{"formula": "hexagonal Zr (101̄1) deposited on cubic Y₃Al₅O₁₂ (110)", "xc": "r²SCAN+rVV10", "remark": "this method failed a lab check: work of separation", "work of separation [J/m²]": 2.41}
{"formula": "Ni₉CrZr₂", "sg": "P4/mmm, no. 123", "xc": "r²SCAN + SOC", "magnetic anisotropy constant [MJ/m³]": -0.52, "magnetic anisotropy energy [meV per magnetic atom]": -0.47}
{"formula": "Ru₃MnHf₄", "sg": "P4/mmm, no. 123", "xc": "r²SCAN + SOC", "orbital moments (spins along c, Mn) [μB]": 0.020}
{"formula": "SnAg₂TeS₂", "sg": "Imm2, no. 44", "case": "substitutional Sb on the Sn site", "xc": "DD-RSH-CAM", "transition level above valence band (+1/0) [eV]": 0.72, "transition level below conduction band (+1/0) [eV]": 0.51, "transition level above valence band (0/-1) [eV]": 1.21, "transition level below conduction band (0/-1) [eV]": 0.02}
{"formula": "IrCoLa₂", "sg": "Amm2, no. 38", "xc": "DFT (r2SCAN)", "Neel temperature [K]": 269, "Curie Weiss temperature [K]": 114, "magnon bandwidth [meV]": 362, "fastest magnon speed [km/s]": 84}
{"formula": "BaSbF₅", "sg": "Pbcm, no. 57", "case": "p-type carriers", "xc": "r²SCAN + SOC", "highest power factor over relaxation time (600 K) [×10¹⁰ W/(m K² s)]": 10}
{"formula": "AlSb (001)–MoN interface", "xc": "DFT (r2SCAN)", "interface energy [J/m²]": -0.14}
{"formula": "Zr₃GeO₈", "sg": "I4̄2m, no. 121", "case": "substitutional Al on the Ge site, in the growth regime where the defect forms most readily", "xc": "r²SCAN with HSE06 band edges", "formation energy with Fermi level in mid gap [eV]": 0.22}
{"formula": "ordered CoGa₀.₅Al₀.₅", "sg": "P4/mmm, no. 123", "xc": "DFT (r2SCAN)", "permittivity at 633 nm (ε1)": 0.78}
{"formula": "Al₂Sr₂Ba", "sg": "Cmc2₁, no. 36", "xc": "r²SCAN+rVV10", "plasma frequency [eV]": 1.17, "rms Fermi velocity [×10⁵ m/s]": 1.57, "resistivity times mean free path [×10⁻¹⁶ Ω m²]": 63.8, "lowest plasma frequency [eV]": 0.67, "highest plasma frequency [eV]": 1.74, "resistivity times mean free path along best axis [×10⁻¹⁶ Ω m²]": 33.1}
{"formula": "Ba₁.₈₇₅Sr₁.₁₂₅GeO", "sg": "Pnma, no. 62", "case": "random-alloy phase", "xc": "hybrid DFT (HSE06)", "theoretical band gap with spin-orbit coupling [eV]": 0.59, "theoretical gap bowing [eV]": 0.15}
{"formula": "Li7NbO6", "sg": "R3", "xc": "DFT (r2SCAN)", "rms displacement along one axis at 298 K (Li) [Å]": 0.107, "rms displacement along one axis at 298 K (Nb) [Å]": 0.062, "rms displacement along one axis at 298 K (O) [Å]": 0.080}
{"formula": "Ga₈Au", "sg": "I4/mmm, no. 139", "xc": "DFT (r2SCAN)", "field gradient Vzz (Au) [×10²¹ V/m²]": -0.96, "field gradient's asymmetry (Au)": 0.00, "quadrupole coupling size (Au) [MHz]": 12.7, "highest NQR line (Au) [MHz]": 6.33}
{"formula": "SnCrAuSe₃", "sg": "Cmcm, no. 63", "case": "197Au Mössbauer resonance", "xc": "DFT (r2SCAN)", "quadrupole splitting (Au) [mm/s]": -3.80, "field gradient Vzz (Au) [×10²¹ V/m²]": -35.8, "field gradient's asymmetry (Au)": 0.07}
{"formula": "Cu₂BaO₂", "sg": "I4₁/amd, no. 141", "case": "Ba-on-Cu antisite defect, in the growth regime where the defect forms most readily", "xc": "r²SCAN with HSE06 band edges", "remark": "further charges may be stable", "formation energy with Fermi level at valence band top (charge +1) [eV]": 0.37, "formation energy with Fermi level at valence band top (charge 0) [eV]": 2.93}
{"formula": "BiSb₃Te₃S₃", "sg": "Cm, no. 8", "case": "conduction-band electrons", "xc": "r²SCAN + SOC", "remark": "The undoped crystal's own electrons and holes change the coefficient by 10 μV/K or more up to 10¹⁹ per cm³ at 600 K and up to 10¹⁹ at 900 K, and the second set's often at heavier doping and lower temperature too. Those values hang on the gap, and on giving electrons and holes the same relaxation time. r2SCAN usually makes a gap too narrow. HSE06 gives these bands a gap of 0.27 eV", "highest power factor over relaxation time (300 K) [×10¹⁰ W/(m K² s)]": 4.6, "highest power factor over relaxation time (600 K) [×10¹⁰ W/(m K² s)]": 17, "highest power factor over relaxation time (900 K) [×10¹⁰ W/(m K² s)]": 31}